With r2SCAN, we obtain for TiGeO4 (space group I-4m2) a magnetic moment per atom of 0.00 Bohr magnetons per atom.
Calculations on InZrN2 (space group #166) with PBE yield a magnetic moment per atom of 0.00 Bohr magnetons per atom.